Computed values

PBE run on Zr3GeO8 [C2/m], on the lattice of Sn3GeO8 finished: calculated Eg^dir = 2.298 eV